Computed values

crystal, symmetry, theory, remark, bulk modulus K [GPa]
La-Y-Ni compound La2YNi2, Cmmm, DFT (PBEsol), -, 57
Ga2Al2N3P, Cm, DFT (PBEsol), -, 144
CdGaSbS, R3m, DFT (PBEsol), -, 56
Zr-Ru-Zn compound ZrRu2Zn, P4/mmm, SevenNet-0 (machine-learned potential), -, 156
yttrium indium gallium oxide YIn2GaO6, P-6m2, PET-OMat-S (machine-learned potential), -, 141
TaNbAsN, Pc, PET-OMAD-S (machine-learned potential), -, 140
YGe2TaO8, I-4, PET-MAD-S 1.6 (machine-learned potential), -, 213
rubidium strontium antimonide RbSrSb, P4/nmm, DFT (PBEsol), -, 16
Ca3CuSn2, P4/mmm, DFT (PBEsol), -, 43
TaW2Mo, Pm, DFT (PBEsol), -, 284
Sc-Ti-Au compound Sc3TiAu4, P4/mmm, MACE-MPA-0 (machine-learned potential), -, 92
cobalt rhodium silicide Co3RhSi8, Pm-3m, DFT (PBEsol), -, 193
Sc-Mg-Pd compound ScMgPd6, P4/mmm, DFT (PBEsol), -, 159
Sc-Cu-Ag compound Sc4Cu3Ag, Im-3m, DFT (PBEsol), -, 96
calcium copper nitride CaCuN, P4_2/mmc, DFT (PBEsol), -, 104
Zr2Nb2CN3, Cmmm, DFT (PBEsol), -, 280
Ag2Hg4B2Se3S5, P1, DFT (PBEsol), -, 67
barium lanthanum selenide Ba3La4Se9, R3, SevenNet-l3i5 (machine-learned potential), -, 39
Ta2W3Nb2, R-3m, PET-MAD-S 1.6 (machine-learned potential), -, 171
MgSc2C, R-3m, MACE-MPA-0 (machine-learned potential), -, 51
Lu2Hf2O5Se2, I4/mmm, MACE-MPA-0 (machine-learned potential), -, 133
Cr-Rh compound Cr2Rh, Fd-3m, HISS, -, 304
ScBi2S4Br, C2/m, DFT (PBEsol), doubtful: it relaxed to a cell whose proportions differ from the given one's by over 8%, 44
titanium tin sulfide TiSn3S8, R-3m, DFT (PBEsol), -, 41